First-principles data

According to PBEsol, Li3N (P6/mmm) (+1% biaxial strain in the (0001) plane) (remark: without LO-TO splitting) has a top zone-centre optical mode of 692 cm^-1. At the PBE+SOC level, anduoite (ruthenium diarsenide) (-1.5% uniaxial strain along [010]) shows an electron effective mass of 0.77 m₀.